Simulation summary

1. W substituting for Rh at the Σ5 (310)[001] symmetric tilt grain boundary in CsCl-type RhAl, one solute atom per 0.84 nm²: RPBE (remark: not checked against measurements) min E_seg vs. substitutional solute in bulk RhAl (E_seg < 0: segregation favored) -0.71 eV